Calculated properties

We ran optB88-vdW//rev-vdW-DF2 on CHCCHCCCH adsorbed on the Ru (10-11) facet (remark: the same calculation in rev-vdW-DF2 missed its lab check) and found that its E_f (vs. CH₄(g), H₂(g)) is 5.45 eV.
When interstitial O near the a-HfO₂/a-SiO₂ interface (z = 0.3 Å into a-HfO₂ (z = 0 at interface 2), nearest bonded atoms 2 O at q = +2, 1 Hf and 1 Si at q = -2, εF = ε_VBM of a-HfO₂, μ set by molecular O₂) is calculated with HISS (remark: one site in one model; not converged with the cell's size; not checked against measurements), the formation energy, charge state +2 is -0.71 eV.
When one added water molecule (whole or as two hydroxyls) in amorphous In-Zn oxide (In:Zn = 1:2) (at a site beside a void where it rests at charge 0 as two hydroxyls, with O bonded to Zn at 2.07 Å, Zn at 2.09 Å, In at 2.19 Å, and O bonded to Zn at 2.17 Å, In at 2.20 Å, Zn at 2.21 Å, Fermi level at the conduction band minimum, against water vapour) is calculated with HSE06 (relaxed in HSE06) (remark: a learned potential made the glass; not checked against measurements, and a related check on crystals missed; without dispersion; one site in one model), the formation energy of the defect in the 0 charge state is -0.71 eV.
We ran rev-vdW-DF2 on cyclo[C(CH2CH3)CH2CH2CH2CH2CH2] adsorbed on Mo(321) (remark: this method missed its lab check) and found that its E_f (vs. CH₄(g), H₂(g)) is 4.35 eV.
We ran HISS on a-InGaZnO₄ with interstitial Cl (where at net charge -1 it sits as a chloride ion forming a 2.42 Å Cl–Zn bond plus 2.95 Å and 2.96 Å Cl–In bonds, electron chemical potential at the CBM, referred to (1/2)Cl₂) (remark: a learned potential made the glass; not checked against measurements; one site in one model) and found that its formation energy of the defect in the -1 charge state is -0.69 eV.
We ran HISS on a-In₂O₃ with interstitial O (at a site where it rests at charge 0 as a peroxide ion, with O bonded to In at 2.15 Å, In at 2.40 Å, and O bonded to In at 2.20 Å, In at 2.23 Å, In at 2.26 Å, Fermi level at the conduction band minimum, against ½O2) (remark: a learned potential made the glass; not checked against measurements, and a related check on crystals missed; a single hole may be bound too weakly; one site in one model) and found that its formation energy of the defect in the -1 charge state is 0.73 eV.
We ran optB88-vdW//rev-vdW-DF2 on Ir(CH₂CHCH₂)₂ adsorbed on the Ir (111) facet (remark: the same calculation in rev-vdW-DF2 missed its lab check) and found that its ΔEf (vs. Ir(s), CH₄(g), H₂(g)) is 4.60 eV.
When Al(N(CH₃)₃) adsorbed on Al/Ir-terminated IrAl(110) is calculated with r2SCAN+rVV10//rev-vdW-DF2 (remark: the same calculation in rev-vdW-DF2 missed its lab check), the formation energy taking Al(s), CH₄(g), NH₃(g) and H₂(g) as the reference states is 0.16 eV.